According to r2SCAN meta-GGA, Mo3GaSi5 (Fmm2) has a volumetric mass density of 6.72 g/cm³, a decomposition energy (negative if stable) of 42 meV per atom, an atomisation energy per atom of 5.16 eV atom⁻¹ and an electronic density of states at the Fermi level N(EF) of 0.36 per eV per atom.